{"compound": "In3GaTe4", "space_group": "I422", "system": "+3% biaxial strain in the (001) plane, other dimensions held", "method": "LDA", "energy relative to the unstrained cell [meV/atom]": 9.831, "mean in-plane stress, positive in tension [GPa]": 1.736}
{"compound": "wurtzite zinc sulphide", "system": "+1% uniaxial strain along [0001]", "method": "PBE", "energy relative to the unstrained cell [meV/atom]": 0.621, "uniaxial stress, positive in tension [GPa]": 1.153}
{"compound": "As2Ga3P", "space_group": "P3m1", "system": "+1.5% biaxial strain in the (0001) plane", "method": "PET-MAD-S 1.6 (machine-learned potential)", "energy relative to the unstrained cell [meV/atom]": 4.641, "mean in-plane stress, positive in tension [GPa]": 2.228}
{"compound": "GeSn", "space_group": "P3m1", "system": "-2.4% uniaxial strain along [0001]", "method": "PBEsol", "remark": "doubtful", "energy relative to the unstrained cell [meV/atom]": 4.896}